Q: What does r2SCAN+rVV10 give for a GaAl2Sb3(101) slab (No. 9)?
A: The surface energy is 0.74 J/m2.